Calculated properties

| compound | space group | case | functional | quadrupolar coupling constant C$_{Q}$ of ¹¹⁵In [MHz] | η$_{Q}$ | spin-up minus spin-down electron count in the atom's Voronoi cell [electrons] | N$_{s}$↑ − N$_{s}$↓ in the atom's PAW sphere [electrons] | net p-electron spin within the atom's projector augmented-wave sphere [electrons] |
|---|---|---|---|---|---|---|---|---|
| bixbyite indium oxide | Ia$\bar{3}$ | molybdenum atom occupying an indium lattice site complexed with a nitrogen atom occupying an oxygen lattice site, charge +1, spin 1/2, on the In site with 6 O at a mean 2.19 Å, about C1 symmetry, nucleus: In with 6 O at 2.12 to 2.27 Å, 3.4 Å from the atom with the most spin | HSE06 hybrid DFT | 104 | 0.87 | 0.009 | 0.007 | 0.004 |